{"formula": "Sr8Pd2Pt", "sg": "C2/m", "xc": "DFT (r2SCAN)", "EFG V_zz (Pt) [×10²¹ V/m²]": -8.10, "η of the EFG at Pt": 0.37}
{"formula": "AgCuIn2Te2Se2", "sg": "C2", "xc": "GW (G0W0@HSE06)", "calculated direct band gap [eV]": 1.06, "calculated band gap including spin-orbit coupling [eV]": 0.95, "calculated min. direct gap (incl. SOC) [eV]": 0.95}
{"formula": "Ti3Fe8In", "sg": "R3m", "xc": "r²SCAN + spin-orbit coupling", "orbital magnetic moment of indium with spins along c [μ_B]": 0.003, "μ_orb of In (spins ∥ a) [μ_B]": 0.004}
{"formula": "monolayer GeSe in contact with Os(10-10)", "xc": "r²SCAN+rVV10", "remark": "the sheet didn't stay whole", "interface distance d [Å]": 1.846}
{"formula": "ordered Mg0.2Zn0.8O", "sg": "P3m1", "xc": "r²SCAN + spin-orbit coupling", "intrinsic σ/τ along c at 900 K [×10¹⁸ per Ω m s]": 0.00020}
{"formula": "β-SrCN2", "case": "temp. 300 K", "xc": "DFT (r2SCAN)", "κ_L,a [W/m·K]": 14, "κ_L along b [W/m·K]": 14, "lattice thermal conductivity κ_l in the c direction [W/m·K]": 11}
{"formula": "CuGeO3", "sg": "R-3", "case": "neutral Ge vacancy, Ge-rich", "xc": "DFT (r2SCAN)", "remark": "ends as Cu on Ge's site beside a vacancy of Cu", "ΔE_f [eV]": 8.96}
{"formula": "Ba4Nb2O9", "sg": "P6_3/m", "case": "niobium-site molybdenum (MoNb)", "xc": "hybrid DFT (HSE06)", "(0/-) CTL below the CBM [eV]": 1.14}
{"formula": "scheelite LaNbO4", "case": "antisite lanthanum on the niobium sublattice (LaNb), growth conditions giving the lowest defect formation energy", "xc": "r²SCAN with HSE06 band edges", "remark": "further charges may be stable", "midgap formation energy [eV]": 0.22}
{"formula": "CuInTe2", "sg": "Pmn21", "xc": "r²SCAN+rVV10", "one-dimensional rms displacement of Cu atoms at 298 K [Å]": 0.139, "one-dimensional rms displacement of In atoms at 298 K [Å]": 0.131, "one-dimensional rms displacement of Te atoms at 298 K [Å]": 0.118}
{"formula": "NiAs-type BaO", "case": "oxygen vacancy (VO)", "xc": "r²SCAN with HSE06 band edges", "remark": "further charges may be stable", "(2+/+) CTL below the CBM [eV]": 1.50, "(+/0) CTL below the CBM [eV]": 0.32}
{"formula": "CrMnFe14", "sg": "Cmmm", "xc": "r²SCAN + spin-orbit coupling", "magnetocrystalline anisotropy energy per unit volume [MJ/m³]": 0.092, "magnetocrystalline anisotropy (MCA) [meV per magnetic atom]": 0.0069, "μ₀H_a [T]": 0.10, "magnetic hardness parameter κ": 0.15, "upper bound on (BH)_max [kJ/m³]": 176}
{"formula": "Tl2AgAuTe2", "sg": "P-6m2", "xc": "r²SCAN+rVV10", "EFG V_zz (Au) [×10²¹ V/m²]": 31.9, "η of the EFG at Au": 0.00}
{"formula": "La4PdPt", "sg": "P4/mcc", "xc": "DFT (r2SCAN)", "electronic density of states at the Fermi level N(E_F) [per eV per atom]": 0.94, "unenhanced Sommerfeld coefficient γ [mJ/(mol K²)]": 13.26}
{"formula": "CaHfTi2O7", "sg": "P-1", "case": "Al on Hf's site, site 2i at 0.5 0.76 0.97, in the growth that favours it most", "xc": "r²SCAN with HSE06 band edges", "midgap formation energy [eV]": 1.14}
{"formula": "Nb2Ni3Si", "sg": "R-3m", "xc": "r²SCAN + spin-orbit coupling", "orbital magnetic moment of niobium with spins along c [μ_B]": -0.003, "μ_orb of Nb (spins ∥ a) [μ_B]": -0.004}